Simulation summary

Cs4CuBr3 (Cmmm) was studied in GGA-PBEsol, where its electron effective mass equals 0.60 electron masses. Within GLLB-SC, KTaO3 (Amm2) is found to have an electron effective mass of 0.52 electron masses. In the lab, KTaO3 (phase not stated) shows an electron mass of 0.8 m_e (n-type, slightly oxygen-deficient, from transport, transport measurements). Within r2SCAN+rVV10, AuInTe2 (Pccm) is found to have an electron effective mass of 0.24 electron masses. Within rVV10, ScSiSe3 (R-3) is found to have an electron effective mass of 0.96 electron masses. Within HSE, Zn6Sb3AsO12 (Pc) is found to have an electron effective mass of 2.26 electron masses. Within r2SCAN+D3(BJ), Sb6SSe3Te5 (Cm) (remark: doubtful: the gap is so narrow that the bands may be inverted) is found to have an electron effective mass of 0.18 electron masses. Hf2SnS6 (P-31m) was studied in r2SCAN+rVV10, where its electron effective mass equals 0.55 electron masses. Hg2Al7InSb8Te2 (Pm) was studied in r²SCAN, where its electron effective mass equals 0.08 electron masses. Rb2CdFCl3 (Immm) was studied in GGA-PBEsol, where its electron effective mass equals 0.46 electron masses. Within rev-vdW-DF2, Sb2OSSe (C2/m) is found to have an electron effective mass of 0.27 electron masses. Within TPSS, a freestanding sheet of In2Al2S3Se is found to have an electron effective mass of 0.81 electron masses. Within rev-vdW-DF2, Bi3Sb5O4S8 (Imm2) (remark: doubtful: the gap is so narrow that the bands may be inverted) is found to have an electron effective mass of 0.26 electron masses. Cd2SnGeP4 (I-4) was studied in MS0, where its electron effective mass equals 0.09 electron masses. CsLiCdO2 (C2/m) was studied in MN12-L, where its electron effective mass equals 0.35 electron masses. Within GGA-PBEsol, Na4CuAgCl6 (Cmmm) is found to have an electron effective mass of 0.37 electron masses. SbVO4 (I41/a) was studied in r²SCAN, where its electron effective mass equals 0.90 electron masses.